First-principles data

Al₅P₂As₃ [Imm2] by PET-MAD-S 1.6+D3(BJ) (machine-learned potential) → average volume per atom 21.6 Å3/atom
MoIrSi [F-43m] by PET-OMat-S (machine-learned potential) → average volume per atom 16.7 Å3/atom
In₂AlGaO₆ [R3], (0001) biaxial strain, ε = -3% by DFT-PBE → minimum optical phonon frequency ω_min at the Γ point (imaginary modes negative) 141.2 cm⁻¹, average high-frequency dielectric constant 4.318, long-wavelength index of refraction (isotropic average) 2.078, extraordinary minus ordinary refractive index -0.037
CuRh₂N₂Cl₂ [R3m], (112̄0) biaxial strain, ε = +0.75% by DFT-PBEsol → cell length a 6.228 Å, lattice constant c 17.37 Å, crystal density 6.334 g cm⁻³, average nearest-neighbor distance 2.059 Å, d_min(Cl–first shell) 2.279 Å, distance from Cl to its farthest first-shell neighbor 2.638 Å
YFeTe₃ [Pm3̄m] by DFT-PBE → average volume per atom 27.5 Å3/atom
BaSc₂Zr [P6̄m2] by PET-OMat-S (machine-learned potential) → ΔH_f 0.27 eV/atom
Mo₂SeS₃, two-dimensional crystal, -1.6% equibiaxial in-plane strain by DFT (LDA) → E(ε) − E(0) 8.739 meV atom⁻¹, mean normal membrane stress (tension positive) -2.938 N/m
Al₅InSb₆ [P31m] by DFT-r2SCAN → ΔH_f -0.26 eV/atom